Compound, Symmetry, Functional, Result
Lu3As2Se, P-3m1, PBEsol, formation energy from the elements -1.57 eV atom⁻¹
Cs4Ag4Tl4BiSb3, R3m, PET-OMat-S (machine-learned potential), G_VRH 9.07 GPa; VRH Young's modulus 23.33 GPa; second-order elastic constant C11 39.53 GPa; second-order elastic constant C12 18.39 GPa; second-order elastic constant C13 10.51 GPa; second-order elastic constant C33 19.67 GPa